Computed values

| formula | space group | system | theory | result |
|---|---|---|---|---|
| Bi2InGaO6 | #187 | - | PBEsol | lattice constant a 3.675 angstrom; unit-cell parameter c 12.27 angstrom; D_calc 8.082 g/cc; mean NN distance 2.092 angstrom; smallest first-neighbour distance of oxygen 1.855 angstrom; longest O–neighbour distance in the first coordination sphere 2.387 angstrom |
| cesium silver antimony chloride double perovskite | #225 | +3% biaxial strain in the (001) plane, other dimensions held | PBEsol | mean NN distance 2.878 angstrom; smallest first-neighbour distance of chlorine 2.620 angstrom; longest Cl–neighbour distance in the first coordination sphere 2.773 angstrom |
| GeSi4C5 | I-4 | - | PET-MAD-S 1.6 (machine-learned potential) | average volume per atom 10.7 Å³/atom |
| AgCuAl3 | #8 | +0.8% uniaxial strain along [100] | r2SCAN | longest Cu–neighbour distance in the first coordination sphere 2.924 angstrom; average Poisson strain -0.306 % |
| NaLiTaNbO6 | #146 | - | PBEsol | average volume per atom 11.3 Å³/atom |
| NbBSn2 | R3m | - | PBEsol | D_calc 7.632 g/cc; mean NN distance 2.493 angstrom; lattice constant a 3.298 angstrom; unit-cell parameter c 23.64 angstrom; average distance from the Sn site to its first coordination shell 3.142 angstrom |
| W2VN3 | C2/m | - | PBEsol | lattice constant a 5.041 angstrom; cell parameter along the b axis 9.793 angstrom; unit-cell parameter c 2.809 angstrom; D_calc 13.27 g/cc; mean NN distance 2.086 angstrom; β (conventional cell) 123.8 ° |
| ZrHf2Nb2N5 | #160 | on the lattice of ZrTi2Nb2N5 | PBE | mean NN distance 2.185 angstrom; mean distance between the hafnium site and the 6 closest atoms 2.198 angstrom |